Simulation summary

YAlN<sub>2</sub> (P3m1), same cell size and shape as InAlN<sub>2</sub> | PBEsol | average nearest-neighbor distance ⟨d<sub>NN</sub>⟩ 1.958 Å | mean distance between the yttrium site and the 4 closest atoms 2.142 Å
L12 Pt<sub>3</sub>Ga (Pm-3m), same cell size and shape as Pt<sub>3</sub>Al | PBEsol | average nearest-neighbor distance ⟨d<sub>NN</sub>⟩ 2.738 Å | mean distance between the gallium site and the 12 closest atoms 2.738 Å
Re3Fe3Ni2 (Amm2), on the lattice of Re3Fe3Pt2 | PBEsol | average nearest-neighbor distance ⟨d<sub>NN</sub>⟩ 2.593 Å | mean distance between the nickel site and the 12 closest atoms 2.663 Å
Nb<sub>4</sub>P<sub>2</sub>O (P-6m2), same cell size and shape as V<sub>4</sub>P<sub>2</sub>O | PBEsol | average nearest-neighbor distance ⟨d<sub>NN</sub>⟩ 2.109 Å | mean first-shell distance ⟨R⟩ for the Nb site 2.209 Å
LaGa2 (P6/mmm), on the lattice of YGa2 | PBEsol | average nearest-neighbor distance ⟨d<sub>NN</sub>⟩ 2.647 Å | mean distance between the lanthanum site and the 12 closest atoms 3.139 Å
IrRh<sub>2</sub>Al (P4/mmm), same cell size and shape as IrCo<sub>2</sub>Al | PBEsol | average nearest-neighbor distance ⟨d<sub>NN</sub>⟩ 2.485 Å | mean distance between the rhodium site and the 12 closest atoms 2.561 Å
Hf2ZrSiO8 (Pmm2), on the lattice of Hf2ZrTiO8 | PBE | average nearest-neighbor distance ⟨d<sub>NN</sub>⟩ 2.008 Å | mean distance between the silicon site and the 4 closest atoms 1.950 Å
Ba<sub>2</sub>CdHgSe<sub>4</sub> (Pmn2<sub>1</sub>), same cell size and shape as Ba<sub>2</sub>CdHgS<sub>4</sub> | PBEsol | average nearest-neighbor distance ⟨d<sub>NN</sub>⟩ 2.711 Å | mean first-shell distance ⟨R⟩ for the Se site 2.592 Å
YNaOS (P3m1), same cell size and shape as YAgOS | PBEsol (remark: doubtful) | average nearest-neighbor distance ⟨d<sub>NN</sub>⟩ 2.265 Å
Ga<sub>3</sub>Al<sub>2</sub>InN<sub>3</sub>P<sub>3</sub> (P31m), (11-20) in-plane biaxial strain of +3%, no out-of-plane cell relaxation | PBE | average nearest-neighbor distance ⟨d<sub>NN</sub>⟩ 2.124 Å | minimum first-shell coordination distance d<sub>min</sub> of N 2.010 Å | longest N bond length in the first coordination shell 2.052 Å
SnBiSbTe<sub>4</sub>, atomically thin sheet, strained -1.5% along both in-plane axes | PBEsol | average nearest-neighbor distance ⟨d<sub>NN</sub>⟩ 3.045 Å | vertical distance between the top and bottom atoms 11.27 Å | minimum first-shell coordination distance d<sub>min</sub> of Bi 3.023 Å | longest Bi bond length in the first coordination shell 3.228 Å
Cd<sub>2</sub>Zn<sub>3</sub>O<sub>5</sub> (R3m), same cell size and shape as Mg<sub>2</sub>Zn<sub>3</sub>O<sub>5</sub> | PBE | average nearest-neighbor distance ⟨d<sub>NN</sub>⟩ 1.951 Å | mean distance between the cadmium site and the 4 closest atoms 2.109 Å
HfGeO<sub>4</sub> (R-3m), same cell size and shape as HfTiO<sub>4</sub> | r2SCAN | average nearest-neighbor distance ⟨d<sub>NN</sub>⟩ 2.083 Å | mean distance between the germanium site and the 8 closest atoms 2.095 Å
SnGe3 (R3m), +1.5% shear strain between [0001] and [1-100] | PBE | average nearest-neighbor distance ⟨d<sub>NN</sub>⟩ 2.546 Å | minimum first-shell coordination distance d<sub>min</sub> of Ge 2.493 Å | longest Ge bond length in the first coordination shell 2.692 Å
InAs (Fm-3m), same cell size and shape as InSb | PBEsol | average nearest-neighbor distance ⟨d<sub>NN</sub>⟩ 3.019 Å | mean distance between the arsenic site and the 6 closest atoms 3.019 Å
WMo (Cmmm), +1.5% uniaxial strain along [001], other dimensions held | PBEsol | average nearest-neighbor distance ⟨d<sub>NN</sub>⟩ 2.720 Å | minimum first-shell coordination distance d<sub>min</sub> of W 2.720 Å | longest W bond length in the first coordination shell 2.753 Å
InGaSeTe (Ima2), +1.5% biaxial strain in the (001) plane, other dimensions held | PBE | average nearest-neighbor distance ⟨d<sub>NN</sub>⟩ 2.746 Å | minimum first-shell coordination distance d<sub>min</sub> of Te 2.687 Å | longest Te bond length in the first coordination shell 2.687 Å
KNaH<sub>2</sub>O<sub>2</sub> (Pm), same cell size and shape as RbNaH<sub>2</sub>O<sub>2</sub> | PBEsol | average nearest-neighbor distance ⟨d<sub>NN</sub>⟩ 1.489 Å | mean distance between the potassium site and the 15 closest atoms 3.076 Å
SnSiGe<sub>2</sub> (R3m), (0001) in-plane biaxial strain of +2.4%, no out-of-plane cell relaxation | PBE | average nearest-neighbor distance ⟨d<sub>NN</sub>⟩ 2.521 Å | minimum first-shell coordination distance d<sub>min</sub> of Si 2.431 Å | longest Si bond length in the first coordination shell 2.572 Å
PtNi3GeSi3 (Pm), +4.5% biaxial strain in the (010) plane, other dimensions held | PBEsol | average nearest-neighbor distance ⟨d<sub>NN</sub>⟩ 2.374 Å | minimum first-shell coordination distance d<sub>min</sub> of Ge 2.371 Å | longest Ge bond length in the first coordination shell 2.561 Å
MgZn3O4 (Cm), +3.6% shear strain between [010] and [100] | r2SCAN | average nearest-neighbor distance ⟨d<sub>NN</sub>⟩ 1.967 Å | minimum first-shell coordination distance d<sub>min</sub> of Zn 1.970 Å | longest Zn bond length in the first coordination shell 1.995 Å
Bi<sub>2</sub>ScIn<sub>3</sub>Sb<sub>2</sub>Te<sub>12</sub>, atomically thin sheet, strained +1.5% along both in-plane axes | PBE | average nearest-neighbor distance ⟨d<sub>NN</sub>⟩ 2.973 Å | vertical distance between the top and bottom atoms 7.180 Å | minimum first-shell coordination distance d<sub>min</sub> of In 2.914 Å | longest In bond length in the first coordination shell 3.342 Å
PbSnI6 (R3), -2.4% uniaxial strain along [11-20], other dimensions held | r2SCAN+D3(BJ) | average nearest-neighbor distance ⟨d<sub>NN</sub>⟩ 2.926 Å | minimum first-shell coordination distance d<sub>min</sub> of I 2.881 Å | longest I bond length in the first coordination shell 3.234 Å
Ce<sub>2</sub>Al<sub>2</sub>GeSi (Imm2), +2% uniaxial deformation along [001], cell otherwise fixed | PBE | average nearest-neighbor distance ⟨d<sub>NN</sub>⟩ 2.719 Å | minimum first-shell coordination distance d<sub>min</sub> of Al 2.450 Å | longest Al bond length in the first coordination shell 2.502 Å
VWSe4, sheet | r2SCAN | average nearest-neighbor distance ⟨d<sub>NN</sub>⟩ 2.508 Å | vertical distance between the top and bottom atoms 3.254 Å | unit-cell edge length a 3.316 Å | b lattice parameter 5.807 Å | mean distance between the vanadium site and the 6 closest atoms 2.506 Å
TaMoC<sub>2</sub> (P-3m1), same cell size and shape as TaNbC<sub>2</sub> | PBE | average nearest-neighbor distance ⟨d<sub>NN</sub>⟩ 2.274 Å | mean distance between the molybdenum site and the 6 closest atoms 2.267 Å
WMoC (I-4m2), +1.6% uniaxial deformation along [110], cell otherwise fixed | PBEsol | average nearest-neighbor distance ⟨d<sub>NN</sub>⟩ 2.069 Å | minimum first-shell coordination distance d<sub>min</sub> of W 2.052 Å | longest W bond length in the first coordination shell 2.154 Å
SnZnPCl, atomically thin sheet | PBE | average nearest-neighbor distance ⟨d<sub>NN</sub>⟩ 2.593 Å | vertical distance between the top and bottom atoms 4.082 Å | unit-cell edge length a 4.246 Å | mean distance between the tin site and the 4 closest atoms 2.765 Å
nevskite (BiSe) (P-3m1), (0001) in-plane biaxial strain of +1.5%, no out-of-plane cell relaxation | PBE+D3(BJ) | average nearest-neighbor distance ⟨d<sub>NN</sub>⟩ 2.950 Å | minimum first-shell coordination distance d<sub>min</sub> of Se 2.886 Å | longest Se bond length in the first coordination shell 3.111 Å
CoZnOTe (R3m), (0001) in-plane biaxial strain of +1%, no out-of-plane cell relaxation | PBE | average nearest-neighbor distance ⟨d<sub>NN</sub>⟩ 2.101 Å | minimum first-shell coordination distance d<sub>min</sub> of O 1.963 Å | longest O bond length in the first coordination shell 2.053 Å
rock-salt MgO, (111) in-plane biaxial strain of +4.5%, no out-of-plane cell relaxation | PBEsol | average nearest-neighbor distance ⟨d<sub>NN</sub>⟩ 2.168 Å | minimum first-shell coordination distance d<sub>min</sub> of O 2.168 Å | longest O bond length in the first coordination shell 2.168 Å
Ag<sub>5</sub>CuSn<sub>2</sub> (Pmm2), +1.5% uniaxial deformation along [100], cell otherwise fixed | PBEsol | average nearest-neighbor distance ⟨d<sub>NN</sub>⟩ 2.867 Å | minimum first-shell coordination distance d<sub>min</sub> of Ag 2.837 Å | longest Ag bond length in the first coordination shell 3.008 Å